Computed values

At the rev-vdW-DF2 level, the reaction Ru(Me-amd)2(CO)2* → Ru(CH3NC(CH3)NCH2)(Me-amd)(CO)2* + H* on Ru(0001) precovered with 5.7 NH per nm² (1.59 nm² cell, Me-amd: N,N'-dimethylacetamidinate) (remark: this method missed its lab check on clean surfaces' barriers) shows an activation barrier relative to the adsorbed reactant of 0.43 eV and an Ea,app (from the gas-phase reactant) of -2.93 eV.
According to optB88-vdW//rev-vdW-DF2, the reaction Ir(acac)(CO)* → Ir(CO)* + acac* on Si-terminated IrSi(011) (axes b < a < c) (acac: acetylacetonate) (remark: the same calculation in rev-vdW-DF2 missed its lab check; DFT didn't follow the whole path) has an activation barrier relative to the adsorbed reactant of 0.19 eV.
According to optB88-vdW//rev-vdW-DF2, the reaction Ru(EtCp)2* → Ru(cyclo[C(CHCH3)CHCHCHCH])(EtCp)* + H* on Al-terminated RuAl(100) precovered with 1.9 CH3CH(CH2)CH3 per nm² (A = 1.61 nm²) (remark: the same calculation in rev-vdW-DF2 missed its lab check on clean surfaces' barriers) has an activation barrier relative to the adsorbed reactant of 1.34 eV and a change in apparent activation energy relative to the clean surface, both measured from the gas phase of -0.46 eV.
According to r2SCAN+rVV10//rev-vdW-DF2, the reaction SiH3N(CH3)2* → SiH2N(CH3)2* + H* on Si-terminated tetragonal MoSi2(112) precovered with 6.5 Br per nm² (1.24 nm² cell) (remark: the same calculation in rev-vdW-DF2 missed its lab check on clean surfaces' barriers; the surface itself rearranges; the layer rearranges into a higher form than its reference, and a lower one may exist; the layer has a lower arrangement that the search missed) has an activation barrier relative to the adsorbed reactant of 1.15 eV.
At the r2SCAN+rVV10//rev-vdW-DF2 level, the reaction CF4* → CF3* + F* on W(110) (remark: the same calculation in rev-vdW-DF2 missed its lab check) shows an activation barrier relative to the adsorbed reactant of 1.26 eV and an Ea,app (from the gas-phase reactant) of 1.05 eV.
At the rev-vdW-DF2 level, CH3CH2CH2CH3* → CH3CH2CH2CH2* + H* on Si-terminated HfSi(210) (b < c < a) (remark: this method missed its lab check) shows an activation barrier relative to the adsorbed reactant of 1.01 eV and an Ea,app (from the gas-phase reactant) of 0.46 eV.
According to optB88-vdW//rev-vdW-DF2, Ir(CH2CHCH2)(CO)3(a) → Ir(CO)3(a) + CH2CHCH2(a) on the iridium (100) surface (remark: the same calculation in rev-vdW-DF2 missed its lab check; it probably has a faster way to split) has an activation barrier relative to the adsorbed reactant of 0.39 eV and an Ea,app (from the gas-phase reactant) of -4.61 eV.
At the r2SCAN+rVV10//rev-vdW-DF2 level, the reaction Al(acac)I* → Al(acac)* + I* on Al-terminated NiAl(100) (acac: acetylacetonate) (remark: the same calculation in rev-vdW-DF2 missed its lab check; close to its periodic image, so may depend on the cell's size) shows an activation barrier relative to the adsorbed reactant of 0.54 eV.
According to RPBE//rev-vdW-DF2, the reaction AlCpI2* → AlCpI* + I* on Al-terminated D023-ZrAl3(110) has an activation barrier relative to the adsorbed reactant of 0.05 eV and an Ea,app (from the gas-phase reactant) of -1.04 eV.
At the optB88-vdW//rev-vdW-DF2 level, Si2Cl6* → SiCl2SiCl3* + Cl* on Si-precovered Co/Si-terminated CoSi(100) (13.7 Si/nm²) (A = 1.17 nm²) (remark: the same calculation in rev-vdW-DF2 missed its lab check on clean surfaces' barriers) shows an activation barrier relative to the adsorbed reactant of 0.43 eV and an Ea,app (from the gas-phase reactant) of -0.36 eV.
According to r2SCAN+rVV10//rev-vdW-DF2, the reaction Rh(hfac)(CO)2* → Rh(CF3C(O)CC(CF3)O)(CO)2* + H* on Rh(211) precovered with 5.6 CO per nm² (1.78 nm² cell, hfac: hexafluoroacetylacetonate) (remark: the same calculation in rev-vdW-DF2 missed its lab check on clean surfaces' barriers; the slab's lower magnetic state isn't used) has an activation barrier relative to the adsorbed reactant of 1.02 eV and an Ea,app (from the gas-phase reactant) of -2.30 eV.
At the RPBE//rev-vdW-DF2 level, Si3H8(a) → SiH3SiH2SiH2(a) + H(a) on Si-terminated Mo3Si(110) predosed to a coverage of 14.8 F atoms/nm² (A = 1.35 nm²) (remark: the surface itself rearranges; the layer rearranges into a lower form than its reference; it may split as it lands; the layer has a lower arrangement that the search missed; counts from the reactant's rearranged layer; the top may be too high, as its layer is in a higher form than the reactant's; may include a further rebuilding of the surface; the reactant is unbound in this method, so this means little) shows an activation barrier relative to the adsorbed reactant of 1.30 eV.
At the RPBE//rev-vdW-DF2 level, the reaction Co(acac)2* → Co(acac)* + acac* on Si-terminated CoSi2(111) precovered with 16.1 Si per nm² (1.49 nm² cell, acac: acetylacetonate) (remark: the barrier may be too high, as the path starts above the reactants' lowest state; the program warned about an electronic state; the reactant is unbound in this method, so this means little) shows an activation barrier relative to the adsorbed reactant of 0.73 eV.
At the optB88-vdW//rev-vdW-DF2 level, the reaction EtCpH* → (EtCp)* + H* on Al-terminated Ni2Al3(10-11) (EtCpH: 1-ethylcyclopentadiene) (remark: the same calculation in rev-vdW-DF2 missed its lab check) shows an activation barrier relative to the adsorbed reactant of 0.56 eV and an Ea,app (from the gas-phase reactant) of -1.48 eV.
At the r2SCAN+rVV10//rev-vdW-DF2 level, the surface reaction CH3OH(ads) → CH2OH(ads) + H(ads) on Cp-covered Mo(321) (2.4 Cp nm⁻²) (A = 1.67 nm²) (remark: the same calculation in rev-vdW-DF2 missed its lab check on clean surfaces' barriers; the layer has a lower arrangement that the search missed) shows an activation barrier relative to the adsorbed reactant of 0.77 eV and a transition-state energy relative to the separately adsorbed products of 1.22 eV.
According to r2SCAN+rVV10//rev-vdW-DF2, the reaction N(CH3)3* → CH3N(CH2)CH3* + H* on Al/Cu-terminated θ-CuAl2(101) (remark: the same calculation in rev-vdW-DF2 missed its lab check) has an activation barrier relative to the adsorbed reactant of 1.48 eV and an Ea,app (from the gas-phase reactant) of 0.23 eV.
According to optB88-vdW//rev-vdW-DF2, SiCl2I2(ads) → SiClI2(ads) + Cl(ads) on NiSi(010) (Ni/Si termination, b < a < c) (remark: the same calculation in rev-vdW-DF2 missed its lab check; the path may rise further; only an estimate, as no saddle converged) has an activation barrier relative to the adsorbed reactant of 0.15 eV and an Ea,app (from the gas-phase reactant) of -0.75 eV.
According to rev-vdW-DF2, SiH2Cl2(a) → SiHCl2(a) + H(a) on Si-terminated NiSi2(111) predosed to a coverage of 15.6 Ni atoms/nm² (A = 1.15 nm²) (remark: this method missed its lab check on clean surfaces' barriers; an adsorbed state may be short-lived; it may split as it lands; the top lies below the separated reactants or products) has an activation barrier relative to the adsorbed reactant of 0.08 eV.
At the RPBE//rev-vdW-DF2 level, the TiSi2(131) surface step SiI3(ad) → SiI2(ad) + I(ad) (Strukturbericht C54, Si/Ti-terminated, cell edges a < b < c) shows an activation barrier relative to the adsorbed reactant of 0.04 eV.
At the optB88-vdW//rev-vdW-DF2 level, Hf(NH3)F4* dissociation to Hf(NH3)F3* + F* on the HfN(100) surface exposing both Hf and N (remark: the same calculation in rev-vdW-DF2 missed its lab check) shows an activation barrier relative to the adsorbed reactant of 1.19 eV.
At the r2SCAN+rVV10//rev-vdW-DF2 level, the dissociation step *Ti(CH3)2 → *Ti(CH3) + *CH3 on the (0001) facet of Ti5Si3 terminated by both Si and Ti (remark: the same calculation in rev-vdW-DF2 missed its lab check; run without spin, with rev-vdW-DF2's change with spin added; the program warned about an electronic state) shows an activation barrier relative to the adsorbed reactant of 0.70 eV.
According to rev-vdW-DF2, the CH3CH(CH3)CH3* → CH3CH(CH2)CH3* + H* step on the (001) face of Al/Cu-terminated η2-CuAl, indexed with b < c < a (remark: this method missed its lab check) has an activation barrier relative to the adsorbed reactant of 1.42 eV and an Ea,app (from the gas-phase reactant) of 1.02 eV.
According to rev-vdW-DF2, SiCl2F_ads → SiClF_ads + Cl_ads on silicon-terminated Mo5Si3(110) (remark: this method missed its lab check) has an activation barrier relative to the adsorbed reactant of 0.31 eV.
At the rev-vdW-DF2 level, the reaction ScCp2Cl* → ScCpCl* + (Cp)* on Al/Sc-terminated Al3Sc(111) precovered with 2.5 (Cp) per nm² (A = 2.03 nm²) (remark: this method missed its lab check on clean surfaces' barriers; an adsorbed state may be short-lived; the path may rise further; a lower path may have been missed; only an estimate, as no saddle converged; DFT didn't follow the whole path) shows an activation barrier relative to the adsorbed reactant of 1.34 eV.
According to rev-vdW-DF2, the reaction Al(CH3)3* → Al(CH3)2* + CH3* on Al-terminated Al3Ti(110) precovered with 17.1 Al per nm² (1.4 nm² cell) (remark: this method missed its lab check on clean surfaces' barriers; the surface itself rearranges) has an activation barrier relative to the adsorbed reactant of 0.17 eV, a transition-state energy relative to the separately adsorbed products of 0.27 eV and an Ea,app (from the gas-phase reactant) of -0.53 eV.
According to optB88-vdW//rev-vdW-DF2, the surface reaction SiBrCl3* → SiCl3* + Br* over ZrSi2(021), Si-terminated, axes c < a < b (remark: the same calculation in rev-vdW-DF2 missed its lab check; DFT didn't follow the whole path) has an activation barrier relative to the adsorbed reactant of 0.25 eV and an Ea,app (from the gas-phase reactant) of -0.26 eV.
At the optB88-vdW//rev-vdW-DF2 level, the reaction Sc(Me-amd)Cp2* → Sc(cyclo[CCHCHCHCH])(Me-amd)(Cp)* + H* on Sc/Si-terminated ScSi(010) (axes c < a < b) (Me-amd: N,N'-dimethylacetamidinate) (remark: the same calculation in rev-vdW-DF2 missed its lab check; an adsorbate's ring lies on the surface, and has nearly left its metal) shows an activation barrier relative to the adsorbed reactant of 0.95 eV.